Relaxed structures from a DFT study of Si on P's site at the P core of the 30° Shockley partial in InP (F-43m)

They can include metastable forms and reference structures, such as a clean host or a free molecule. Learned potentials proposed many of the starting structures, and made any amorphous part.

The defect in the dipole's cell (In288P287Si, charge +1), relaxed in r2SCAN:
576
Lattice="22.3452 -20.4671 0.9988 21.172 20.4671 -0.9253 0 0 16.707" pbc="T T T"
P 13.008 9.784 -0.403
P 27.515 9.778 -0.255
In 15.435 10.625 -0.279
In 29.909 10.65 -0.343
P 15.467 13.193 -0.261
P 17.899 6.389 -0.226
P 25.143 6.374 -0.189
In 20.314 7.227 -0.189
In 27.542 7.23 -0.248
P 20.287 9.783 -0.209
In 22.7 10.63 -0.203
P 22.702 13.185 -0.168
In 17.894 14.037 -0.181
In 25.11 14.041 -0.2
P 22.812 2.966 -0.101
In 25.208 3.823 -0.123
P 17.964 16.6 -0.095
P 25.138 16.592 -0.12
In 20.393 17.467 -0.068
In 15.858 0.437 0.029
In 22.942 0.414 0.036
P 13.53 -0.463 0.14
In 20.699 -2.983 0.175
In 13.522 -3.016 0.292
In 27.993 -2.995 0.252
P 30.527 -7.239 0.399
P 32.97 -3.757 0.387
In 11.184 -6.559 0.47
In 32.946 -6.35 0.493
P 11.218 -4.063 0.499
P 8.743 -7.286 0.619
In 6.362 -2.988 0.751
In 35.414 -2.972 0.829
P 6.387 -0.433 0.88
In 4.062 0.457 0.975
P 42.938 -0.439 1.082
In 40.55 0.429 1.139
P 35.646 -0.418 1.232
P 4.407 2.996 1.242
In 6.866 3.818 1.317
P 6.922 6.383 1.422
In 35.962 3.921 1.501
P 35.979 6.456 1.548
Si 9.973 -0.623 1.645
In 9.362 7.192 1.62
P 11.919 2.937 1.724
P 33.548 3.152 1.718
In 31.143 7.297 1.705
P 31.135 9.833 1.729
In 11.795 10.655 1.668
In 14.309 3.836 1.846
P 14.256 6.396 1.766
P 28.762 6.394 1.835
P 16.659 9.794 1.821
In 26.306 10.624 1.841
In 28.804 3.844 1.902
P 21.525 6.375 1.908
In 16.675 7.235 1.852
In 23.932 7.223 1.9
P 23.901 9.775 1.884
In 19.079 10.635 1.878
P 19.095 13.194 1.911
P 26.299 13.171 1.874
In 21.512 14.046 1.929
P 19.187 2.975 1.959
P 26.423 2.968 1.97
In 21.594 3.821 1.978
P 21.568 16.604 2.017
In 23.985 17.471 1.992
P 31.311 -0.455 2.078
P 24.181 -0.445 2.124
In 19.351 0.426 2.141
In 26.57 0.417 2.097
In 33.546 0.674 2.142
In 21.945 -16.618 2.239
P 16.956 -0.424 2.184
In 12.22 0.398 2.161
P 19.529 -17.482 2.28
P 22.008 -14.06 2.329
In 24.429 -13.212 2.339
In 21.995 -6.391 2.342
P 21.93 -3.836 2.268
In 17.093 -2.976 2.3
In 24.34 -2.996 2.28
In 17.216 -13.175 2.388
P 24.447 -10.652 2.372
P 17.206 -10.629 2.42
In 19.616 -9.785 2.373
In 26.869 -9.813 2.42
P 19.585 -7.233 2.357
P 26.858 -7.249 2.391
In 14.748 -6.389 2.443
P 14.701 -3.838 2.403
P 29.238 -3.842 2.371
In 31.66 -2.992 2.426
In 29.279 -6.409 2.468
In 9.952 -3.048 2.489
P 31.727 -10.693 2.565
In 12.378 -9.809 2.56
P 12.358 -7.27 2.601
P 34.164 -7.23 2.606
In 7.527 -6.444 2.716
In 36.599 -6.418 2.819
P 7.558 -3.915 2.78
In 7.901 0.42 2.816
P 36.66 -3.85 2.9
In 39.111 -3.019 3.001
P 2.962 -0.436 3.088
In 0.58 0.434 3.143
P 39.36 -0.464 3.217
In 37.001 0.415 3.293
P 8.111 2.948 3.406
P 37.115 2.979 3.551
In 10.575 3.715 3.73
P 10.586 6.308 3.732
In 34.781 7.284 3.655
In 32.344 4.007 3.812
P 32.351 6.521 3.797
In 13 7.205 3.835
P 13.008 9.784 3.776
In 29.927 10.659 3.833
In 27.551 7.244 3.927
P 27.526 9.792 3.921
In 15.432 10.629 3.9
P 15.458 13.198 3.921
P 15.535 2.972 3.971
P 30.019 2.984 3.983
In 17.954 3.818 4.031
P 17.892 6.377 3.953
P 25.153 6.379 3.986
In 20.307 7.224 3.99
P 20.288 9.782 3.968
In 22.701 10.636 3.974
P 22.717 13.194 4.008
In 17.886 14.035 4.001
In 25.128 14.057 3.973
P 22.819 2.969 4.074
In 25.213 3.826 4.052
P 17.946 16.597 4.096
P 25.192 16.616 4.055
In 20.372 17.461 4.114
P 27.737 -0.459 4.221
P 20.594 -0.436 4.217
In 15.68 0.425 4.245
In 22.983 0.419 4.207
In 30.096 0.423 4.162
P 23.128 -17.476 4.326
In 25.557 -16.618 4.335
In 18.346 -16.611 4.381
P 25.63 -14.058 4.432
In 20.81 -13.201 4.424
P 23.21 -7.242 4.438
In 18.378 -6.388 4.448
P 18.319 -3.837 4.379
P 25.566 -3.849 4.387
In 20.719 -2.988 4.351
In 27.981 -3.007 4.434
P 13.263 -0.427 4.377
P 18.396 -14.055 4.464
In 28.058 -13.217 4.501
P 28.089 -10.651 4.52
P 20.816 -10.644 4.459
In 16.006 -9.787 4.52
In 23.232 -9.8 4.457
P 15.976 -7.241 4.513
In 25.627 -6.407 4.468
In 13.466 -2.977 4.475
P 13.606 -10.65 4.615
In 30.518 -9.814 4.634
P 30.529 -7.235 4.576
P 32.983 -3.759 4.564
In 11.119 -6.359 4.667
In 32.95 -6.352 4.669
P 11.059 -3.79 4.682
P 8.737 -7.264 4.794
In 6.442 -2.992 4.89
In 35.443 -3.007 4.991
P 6.715 -0.428 4.981
In 4.289 0.427 5.128
P 42.875 -0.445 5.277
In 40.497 0.434 5.347
In 33.548 0.668 5.322
P 35.785 -0.467 5.384
P 4.44 2.985 5.412
In 6.88 3.832 5.471
P 6.928 6.393 5.596
In 35.976 3.919 5.653
P 35.983 6.454 5.73
In 9.366 7.198 5.787
In 11.796 10.658 5.844
P 11.837 2.883 5.918
P 33.57 3.13 5.857
P 14.231 6.355 5.946
In 31.139 7.303 5.908
P 31.134 9.837 5.915
In 14.267 3.786 6.029
P 28.759 6.398 6.012
In 16.655 7.21 6.027
P 16.65 9.775 5.995
In 26.311 10.629 6.016
P 19.195 2.976 6.132
P 26.419 2.968 6.148
In 28.799 3.849 6.057
P 21.529 6.377 6.083
In 23.936 7.226 6.072
P 23.905 9.779 6.059
In 19.072 10.623 6.053
P 19.096 13.184 6.084
P 26.302 13.179 6.054
In 21.513 14.042 6.101
In 23.988 17.478 6.149
P 31.438 -0.41 6.228
In 21.601 3.824 6.152
P 21.573 16.601 6.184
P 16.989 -0.436 6.292
P 24.168 -0.446 6.321
In 19.375 0.426 6.28
In 26.553 0.418 6.304
In 21.935 -16.613 6.42
P 19.517 -17.478 6.461
P 22.004 -14.056 6.507
In 24.423 -13.202 6.517
P 24.447 -10.643 6.549
P 19.584 -7.233 6.541
In 21.995 -6.393 6.523
P 14.713 -3.856 6.531
P 21.929 -3.838 6.454
P 29.255 -3.828 6.545
In 17.102 -2.987 6.457
In 24.338 -2.998 6.462
In 17.219 -13.176 6.565
P 17.207 -10.629 6.604
In 19.617 -9.786 6.553
In 26.87 -9.805 6.601
P 26.864 -7.241 6.568
In 14.76 -6.405 6.602
In 29.287 -6.398 6.645
In 31.676 -2.956 6.592
In 12.117 0.396 6.553
P 31.729 -10.689 6.741
In 12.38 -9.819 6.699
P 12.365 -7.281 6.695
P 34.163 -7.228 6.785
In 7.532 -6.443 6.899
In 9.938 -3.108 6.901
In 36.596 -6.412 7.005
P 7.531 -3.9 6.989
P 36.646 -3.842 7.1
In 39.092 -3.003 7.187
P 2.992 -0.427 7.182
In 7.676 0.436 7.21
In 0.604 0.436 7.267
P 39.28 -0.442 7.422
In 36.905 0.475 7.529
P 8.087 2.959 7.581
P 9.935 -0.632 7.73
P 37.1 3.016 7.738
In 34.771 7.295 7.832
In 10.56 3.731 7.938
P 10.574 6.315 7.908
In 32.352 3.913 7.969
P 32.365 6.456 7.968
In 12.995 7.203 8.012
P 13.007 9.781 7.951
In 29.91 10.651 8.012
P 15.556 2.972 8.142
P 17.896 6.386 8.128
In 27.543 7.233 8.106
P 20.286 9.782 8.145
P 27.516 9.782 8.099
In 15.434 10.623 8.074
P 15.466 13.191 8.093
P 30.001 3.003 8.154
In 17.966 3.832 8.201
In 25.21 3.825 8.231
P 25.144 6.376 8.165
In 20.312 7.226 8.165
In 22.699 10.63 8.151
P 22.702 13.185 8.186
In 17.893 14.036 8.173
In 25.11 14.039 8.152
P 25.132 16.592 8.232
In 30.185 0.467 8.287
P 22.813 2.967 8.253
P 17.962 16.598 8.259
In 20.391 17.467 8.286
P 20.55 -0.433 8.404
P 27.809 -0.443 8.383
In 15.862 0.438 8.39
In 22.947 0.415 8.392
P 23.137 -17.476 8.495
In 25.565 -16.617 8.497
In 20.704 -2.985 8.529
P 13.525 -0.482 8.496
In 18.344 -16.607 8.564
P 18.397 -14.053 8.643
P 25.631 -14.058 8.601
In 20.81 -13.2 8.603
P 20.822 -10.644 8.637
In 23.236 -9.798 8.637
P 23.217 -7.24 8.615
In 18.367 -6.386 8.627
In 25.634 -6.401 8.645
P 18.301 -3.832 8.561
P 25.579 -3.841 8.563
In 13.552 -3.036 8.644
In 27.993 -2.995 8.605
In 28.06 -13.221 8.678
P 28.089 -10.655 8.699
In 15.992 -9.785 8.699
P 15.96 -7.234 8.696
P 32.97 -3.757 8.741
P 13.582 -10.626 8.794
In 30.517 -9.816 8.811
P 30.526 -7.237 8.753
In 11.182 -6.563 8.831
In 32.945 -6.35 8.846
P 11.23 -4.051 8.844
P 8.741 -7.28 8.97
In 6.354 -3.007 9.085
In 35.414 -2.972 9.183
P 6.393 -0.444 9.217
In 4.06 0.464 9.338
P 42.935 -0.439 9.435
In 40.548 0.429 9.492
P 35.645 -0.419 9.585
P 4.408 3 9.597
In 6.866 3.822 9.663
P 6.921 6.383 9.779
In 35.963 3.919 9.854
P 35.98 6.453 9.901
P 9.974 -0.641 9.976
In 9.361 7.191 9.973
In 11.795 10.653 10.021
P 11.891 2.917 10.072
P 33.548 3.152 10.072
P 14.244 6.377 10.119
In 31.144 7.298 10.059
P 31.136 9.836 10.083
In 14.301 3.816 10.199
P 28.763 6.396 10.189
In 16.667 7.223 10.205
P 16.654 9.784 10.174
P 23.906 9.781 10.237
In 19.074 10.629 10.232
In 26.312 10.634 10.195
P 26.309 13.185 10.227
P 19.186 2.975 10.311
P 26.424 2.969 10.323
In 21.594 3.822 10.331
In 28.805 3.846 10.256
P 21.527 6.377 10.261
In 23.934 7.227 10.253
P 19.093 13.189 10.264
In 21.51 14.043 10.283
In 23.982 17.468 10.347
P 31.31 -0.456 10.432
P 21.566 16.601 10.37
P 16.956 -0.427 10.541
P 24.185 -0.444 10.479
In 12.245 0.403 10.497
In 19.352 0.426 10.495
In 26.573 0.418 10.451
In 33.546 0.674 10.494
P 19.528 -17.482 10.635
In 21.943 -16.617 10.594
P 21.933 -3.837 10.622
In 24.342 -2.996 10.634
P 22.006 -14.06 10.684
In 17.217 -13.177 10.742
In 24.426 -13.211 10.695
P 24.446 -10.651 10.727
In 19.618 -9.787 10.726
P 19.588 -7.234 10.711
P 26.857 -7.247 10.747
In 21.998 -6.392 10.696
P 29.237 -3.841 10.725
In 17.104 -2.979 10.653
P 17.208 -10.63 10.774
In 26.867 -9.81 10.778
In 14.756 -6.399 10.797
In 29.278 -6.408 10.822
P 14.713 -3.847 10.76
In 9.968 -3.105 10.828
In 31.66 -2.992 10.78
P 31.726 -10.695 10.92
In 12.38 -9.812 10.913
P 12.362 -7.27 10.955
P 34.163 -7.232 10.959
In 7.539 -6.431 11.07
P 7.561 -3.884 11.128
In 36.598 -6.42 11.172
In 7.82 0.422 11.154
P 36.659 -3.851 11.254
In 39.109 -3.02 11.354
P 2.957 -0.439 11.44
In 0.574 0.435 11.496
P 39.357 -0.465 11.569
In 36.998 0.415 11.647
P 8.138 2.922 11.737
P 37.114 2.978 11.905
In 34.783 7.282 12.008
In 10.599 3.714 12.108
P 10.585 6.303 12.084
P 13.006 9.779 12.129
In 32.344 4.006 12.166
P 32.352 6.521 12.15
In 13.001 7.2 12.191
In 29.928 10.665 12.186
P 15.529 2.968 12.326
P 30.019 2.984 12.337
P 17.889 6.374 12.306
P 25.154 6.381 12.339
In 20.305 7.222 12.343
In 27.552 7.247 12.28
P 20.288 9.78 12.321
P 27.527 9.796 12.275
In 15.431 10.626 12.253
In 22.701 10.635 12.328
P 15.457 13.195 12.274
In 25.128 14.054 12.33
P 22.819 2.97 12.427
In 17.951 3.815 12.384
In 25.213 3.828 12.405
P 22.717 13.193 12.361
In 17.884 14.033 12.355
P 17.944 16.595 12.449
P 25.191 16.613 12.408
In 30.096 0.424 12.516
In 20.371 17.459 12.468
P 27.737 -0.459 12.576
P 20.597 -0.437 12.568
In 15.661 0.421 12.591
In 22.986 0.42 12.559
P 23.129 -17.476 12.68
In 18.344 -16.611 12.735
In 25.557 -16.617 12.692
P 18.322 -3.838 12.736
P 25.566 -3.848 12.742
In 20.721 -2.988 12.705
P 13.229 -0.435 12.719
P 18.395 -14.055 12.819
P 25.628 -14.059 12.786
In 20.808 -13.2 12.778
P 20.816 -10.644 12.814
In 23.231 -9.799 12.812
P 23.209 -7.242 12.793
In 18.38 -6.389 12.802
In 25.627 -6.406 12.823
In 13.475 -2.986 12.827
In 27.982 -3.007 12.788
In 28.058 -13.222 12.86
P 28.089 -10.655 12.875
In 16.008 -9.788 12.874
P 15.979 -7.242 12.87
P 30.528 -7.236 12.929
P 32.983 -3.76 12.917
P 13.608 -10.653 12.966
In 30.517 -9.816 12.989
In 11.12 -6.357 13.017
In 32.949 -6.354 13.022
P 11.062 -3.776 13.034
P 8.737 -7.256 13.15
In 6.439 -2.997 13.263
In 35.442 -3.008 13.345
P 6.713 -0.438 13.338
In 4.279 0.424 13.478
P 42.868 -0.446 13.627
P 35.784 -0.468 13.738
In 40.493 0.434 13.699
In 33.548 0.668 13.677
P 4.445 2.979 13.763
In 6.894 3.801 13.832
P 6.934 6.37 13.942
In 35.975 3.919 14.007
P 35.982 6.454 14.084
In 9.367 7.191 14.146
P 33.57 3.13 14.21
In 11.795 10.656 14.198
P 11.848 2.884 14.28
P 14.233 6.356 14.302
In 31.139 7.304 14.26
P 16.651 9.776 14.348
P 31.134 9.838 14.266
In 14.273 3.788 14.391
In 28.798 3.849 14.41
P 21.529 6.377 14.435
P 28.759 6.398 14.365
In 16.657 7.212 14.382
In 23.936 7.226 14.426
P 23.905 9.779 14.413
In 19.072 10.623 14.407
In 26.311 10.629 14.371
P 19.096 13.184 14.437
P 26.303 13.178 14.41
P 19.195 2.976 14.484
P 26.419 2.968 14.501
In 21.6 3.823 14.504
In 21.512 14.042 14.455
P 21.574 16.6 14.536
In 23.99 17.476 14.508
P 16.982 -0.435 14.632
P 31.438 -0.41 14.582
In 19.369 0.426 14.626
P 24.167 -0.445 14.675
In 26.552 0.418 14.658
P 19.517 -17.479 14.815
In 21.934 -16.612 14.774
P 21.929 -3.838 14.809
In 17.096 -2.985 14.809
In 24.337 -2.997 14.816
P 22.003 -14.056 14.861
In 17.218 -13.175 14.92
In 24.421 -13.202 14.872
P 24.447 -10.643 14.903
In 19.616 -9.785 14.908
P 19.583 -7.233 14.897
P 26.864 -7.242 14.922
In 21.994 -6.392 14.878
P 14.707 -3.85 14.892
P 29.255 -3.828 14.899
In 31.676 -2.957 14.946
In 12.086 0.387 14.911
P 17.206 -10.628 14.96
In 12.38 -9.82 15.046
In 26.87 -9.806 14.955
P 12.366 -7.283 15.04
In 14.757 -6.4 14.955
In 29.287 -6.398 14.999
P 31.729 -10.695 15.093
P 34.162 -7.23 15.138
In 7.532 -6.439 15.262
In 9.936 -3.091 15.268
In 36.595 -6.413 15.358
P 7.532 -3.899 15.354
P 36.646 -3.842 15.453
In 39.092 -3.003 15.54
P 2.982 -0.429 15.528
In 0.598 0.436 15.615
In 7.686 0.423 15.576
P 39.28 -0.442 15.776
In 36.905 0.476 15.883
P 8.098 2.952 15.945
P 9.938 -0.628 16.027
P 37.1 3.017 16.092
In 34.77 7.298 16.185
In 10.575 3.727 16.31
In 32.352 3.914 16.322
P 10.578 6.315 16.263
P 32.364 6.456 16.32
In 12.997 7.207 16.368
P 15.562 2.976 16.499
P 30.001 3.003 16.507
In 30.184 0.467 16.641
In 17.968 3.835 16.555
P 27.808 -0.443 16.737
P 23.138 -17.476 16.845
P 20.544 -0.432 16.753
In 18.344 -16.607 16.918
In 25.568 -16.62 16.852
P 18.295 -3.828 16.915
P 25.578 -3.841 16.917
P 18.397 -14.053 16.997
P 25.633 -14.06 16.951
In 20.81 -13.2 16.958
In 28.066 -13.231 17.025
P 28.091 -10.661 17.048
P 20.821 -10.644 16.991
In 23.236 -9.798 16.99
P 23.217 -7.24 16.969
In 18.362 -6.382 16.981
In 25.633 -6.401 16.998
P 13.579 -10.624 17.146
In 15.989 -9.781 17.052
P 15.955 -7.23 17.05
In 30.518 -9.819 17.163
